{"compound": "Bi2NiZrO6", "space_group": "P21/c", "method": "DFT-HSE06", "theoretical band-gap energy [eV]": 3.9}
{"compound": "SnRb6Br8", "space_group": "R-3", "method": "r²SCAN+rVV10 shifted to the HSE06 gap", "direct absorption onset at α = 1 μm⁻¹ [eV]": 4.35, "theoretical absorption onset energy minus bandgap [eV]": 0.08, "direct absorption onset at α = 10 μm⁻¹ [eV]": 4.35, "α_direct at λ = 589 nm [per μm]": 0.00, "ideal solar conversion efficiency of a 0.5 micron thick PV cell without phonon-assisted absorption [%]": 0.0}
{"compound": "AcYCs2S4", "space_group": "P2/m", "method": "r²SCAN+rVV10", "occupation n_3p per S atom": 4.9, "band center ε_3p − E_VBM of occupied S states [eV]": -1.09}
{"compound": "In3Th", "space_group": "Pm-3m", "method": "DFT-r2SCAN", "small-sphere absorption in water over the 400–700 nm range [μm²/μm³]": 18, "small-sphere absorption in water over the 700–1350 nm range [μm²/μm³]": 4.1}
{"compound": "MgK2Br3F", "space_group": "Immm", "method": "r²SCAN+rVV10 shifted to the HSE06 gap", "direct absorption onset at α = 1 μm⁻¹ [eV]": 5.91, "theoretical absorption onset energy minus bandgap [eV]": 0.57, "direct absorption onset at α = 10 μm⁻¹ [eV]": 6.57, "α_direct at λ = 589 nm [per μm]": 0.00, "ideal solar conversion efficiency of a 0.5 micron thick PV cell without phonon-assisted absorption [%]": 0.0}
{"compound": "SrUTaO6", "space_group": "P-31c", "method": "r²SCAN+U", "E_above_hull [meV/atom]": 48, "ρ [g/cc]": 7.15}
{"compound": "NiTaSi", "space_group": "P21/m", "method": "DFT-r2SCAN", "ΔH_f [eV atom⁻¹]": -0.7}
{"compound": "YAgZrS4", "space_group": "Imma", "method": "r²SCAN shifted to the HSE06 gap", "long-wavelength index of refraction": 2.66, "electronic dielectric constant": 7.08, "refractive index at 589 nm": 2.98, "zero-frequency electronic birefringence Δn(0)": 0.056, "Δn at 589 nm": 0.026, "direct absorption onset at α = 1 μm⁻¹ [eV]": 1.73}
{"compound": "thiogallate-type Al2CdS4", "method": "DFT-r2SCAN", "shear modulus G [GPa]": 23.3, "elastic modulus (E) [GPa]": 59.3, "Poisson's coefficient ν": 0.27, "ρ [g/cc]": 3.07, "B [GPa]": 43.9, "universal elastic anisotropy (A_U)": 1.2, "measured": "density = 3.06 g/cm³ (thiogallate), bulk modulus = 44.6 GPa (defect chalcopyrite, second-order Birch-Murnaghan fit, high-pressure X-ray diffraction)"}
{"compound": "Y5Gd3O12", "space_group": "P1", "method": "DFT-r2SCAN", "K_0 [GPa]": 146}
{"compound": "NiCuCsF5", "space_group": "Imma", "method": "r²SCAN+U shifted to the HSE06 gap", "direct absorption onset at α = 1 μm⁻¹ [eV]": 4.29, "theoretical absorption onset energy minus bandgap [eV]": 0.24, "direct absorption onset at α = 10 μm⁻¹ [eV]": 4.81, "α_direct at λ = 589 nm [per μm]": 0.00, "ideal solar conversion efficiency of a 0.5 micron thick PV cell without phonon-assisted absorption [%]": 0.0}
{"compound": "NiRuSbO6", "space_group": "P-31c", "method": "DFT-HSE06", "theoretical band-gap energy [eV]": 2.2}
{"compound": "WFeLa3O6S3", "space_group": "P63/m", "method": "DFT-HSE06", "theoretical direct gap E_g^dir [eV]": 2.08, "theoretical band gap in the presence of spin-orbit coupling [eV]": 2.02}
{"compound": "InSb3F18", "space_group": "P-3c1", "method": "r²SCAN+rVV10", "slope of E_g versus pressure [meV/GPa]": 11.0, "theoretical band gap volume deformation potential [eV]": -0.26, "B [GPa]": 23.8}
{"compound": "AsIO5", "space_group": "Cc", "method": "DFT-r2SCAN", "ΔH_f [eV atom⁻¹]": -0.7}
{"compound": "HoCsS2", "space_group": "R-3m", "method": "r²SCAN+rVV10", "mean atoms-in-molecules (AIM) basin volume for Cs [Å3]": 34.5, "mean atoms-in-molecules (AIM) basin volume for Ho [Å3]": 15.4, "mean atoms-in-molecules (AIM) basin volume for S [Å3]": 31.5}
{"compound": "VZnSiO5", "space_group": "P-1", "method": "r²SCAN+U", "V/N [Å³/atom]": 11}
{"compound": "Ta3Nb4Ni6", "space_group": "R-3m", "method": "DFT-r2SCAN", "occupation n_5d per Ta atom": 4.1, "centre of gravity of the occupied Ta 5d states with respect to the Fermi energy [eV]": -2.47, "occupation n_4d per Nb atom": 4.3, "centre of gravity of the occupied Nb 4d states with respect to the Fermi energy [eV]": -2.31, "occupation n_3d per Ni atom": 8.7, "centre of gravity of the occupied Ni 3d states with respect to the Fermi energy [eV]": -2.45}
{"compound": "VMg14SrO16", "space_group": "Pmmm", "method": "DFT-r2SCAN", "mean V spin magnetic moment including the spin polarization it induces [μ_B]": 2.97}
{"compound": "Al3Pt4Sc2", "space_group": "Cmce", "method": "DFT-r2SCAN", "Sc-3d N(E_F) per eV per Sc atom": 0.73, "Pt-5d N(E_F) per eV per Pt atom": 0.15, "Al-3p N(E_F) per eV per Al atom": 0.29}
{"compound": "TlNaTeF6", "space_group": "P-31c", "method": "DFT-r2SCAN", "E_above_hull [meV/atom]": 94, "cohesive energy per atom [eV atom⁻¹]": 3.48, "ρ [g/cc]": 4.44, "ΔE_f with SOC [eV atom⁻¹]": -2.258}
{"compound": "GaMgTlF6", "space_group": "Imma", "method": "DFT-r2SCAN", "Ga–F nearest-neighbor distance [Å]": 1.87, "Mg–F nearest-neighbor distance [Å]": 1.95, "Tl–F nearest-neighbor distance [Å]": 2.66}
{"compound": "Zn2Au2YSr", "space_group": "P-3m1", "method": "DFT-r2SCAN", "density of states at the Fermi level with spin-orbit coupling [per eV per atom]": 0.52}
{"compound": "Rh3SbTe", "space_group": "Pmc21", "method": "DFT-r2SCAN", "electronic density of states at the Fermi level N(E_F) [per eV per atom]": 0.51}